When La1 Se2 Tl1 (space group R$\bar{3}$m, #166) is calculated with r2SCANh, the total magnetic moment per atom is 0.0 μ_B/atom.

We ran rev-vdW-DF2 on TlI-type SnS and found that its total magnetic moment per atom is 0.0 μ_B/atom.

We ran r2SCAN meta-GGA on H1 Sc1 Te1 (space group P$\bar{6}$m2, #187) and found that its total magnetic moment per atom is 0.0 μ_B/atom.

When LiMoN2 (space group P63/mmc) is calculated with r2SCAN meta-GGA (remark: the magnetic order is undecided), the total magnetic moment per atom is 0.1 μ_B/atom.

When CuInP2Se6 (space group P-31c) is calculated with HSE06+D3, the total magnetic moment per atom is 0.0 μ_B/atom.

When Ca1 Ce1 Nb2 O8 (space group C2, #5) is calculated with GGA-PBEsol, the total magnetic moment per atom is 0.0 μ_B/atom.

When Ba1 Ir2 Sn2 (space group P4/nmm, #129) is calculated with r2SCAN meta-GGA, the total magnetic moment per atom is 0.0 μ_B/atom.

When F9 Li5 Mg2 O2 Sr2 (space group P4mm, #99) is calculated with r2SCAN meta-GGA, the total magnetic moment per atom is 0.0 μ_B/atom.

When ordered In$_{0.5}$Al$_{0.5}$S (space group R3m, #160) is calculated with HSE06+D3, the total magnetic moment per atom is 0.0 μ_B/atom.

When Be1 Hg3 S4 (space group I$\bar{4}$2m, #121) is calculated with r2SCAN meta-GGA, the total magnetic moment per atom is 0.0 μ_B/atom.

We ran GGA-PBEsol on Ru2Ir (space group P63/mmc) and found that its total magnetic moment per atom is 0.0 μ_B/atom.

We ran r2SCAN meta-GGA on C4 Pt1 W5 (space group P$\bar{6}$m2, #187) and found that its total magnetic moment per atom is 0.0 μ_B/atom.